Compound; Case; Theory; Remark; Result
β-Si3N4(0001) slab with 6.0 NH2 and 6.0 NH surface sites per nm²; "reaction Al-N-H* + Ti(NMe2)4 → Al-N-Ti(NMe2)3* + HNMe2 (next cycle's ligand exchange; following N-H* + AlMe3 → N-AlMe2* + CH4 and then N-AlMe2* + NH3 → N-AlMe(NH2)* + CH4 and then N-AlMe(NH2)* + NH3 → N-Al(NH2)2* + CH4; the grafted Al is bonded to one N and two NH2 of the surface), simulation cell of area 1.50 nm²"; rev-vdW-DF2//r²SCAN+rVV10; not checked against measurements; "adsorption energy before reaction (negative if bound) -0.69 eV; reaction energy (from the separated reactants to the separated products) -0.36 eV; reaction energy (from the separated reactants to the adsorbed products, before desorption) -0.63 eV; desorption energy of the gaseous product 0.27 eV"
otherwise H-covered 4H-SiC(0001); reaction H(g) + CH3* → CH2* + H2(g) (abstraction by a radical) at a surface Si atom, a neighbouring Si bears H, 0.98 nm² cell; r²SCAN+rVV10; not checked against measurements; "adsorption energy before reaction (negative if bound) -0.08 eV; reaction energy (from the separated reactants to the adsorbed products, before desorption) -0.25 eV; desorption energy of the gaseous product 0.03 eV"
bare Ge(001)-2×1 surface; "reaction InCl3(g) → InCl2* + Cl* (dissociative adsorption; the two halves go to neighbouring atoms of two dimers in one row) at whichever two nearby dimer atoms give the lowest path (bare Ge and bare Ge), surface supercell of 2.56 nm²"; RPBE//r²SCAN+rVV10; not checked against measurements; adsorption energy before reaction (negative if bound) -1.59 eV
adsorbate-free Pt(111); etch step CF4(g) → CF3 (on 1 Pt) + F (on 1 Pt) (CF4 breaking its C-F bond), cell area 1.07 nm²; rev-vdW-DF2//r²SCAN+rVV10; "not checked against measurements; its electronic state is in doubt"; "adsorption energy before reaction (negative if bound) -0.15 eV; reaction energy (from the separated reactants to the product) 0.37 eV"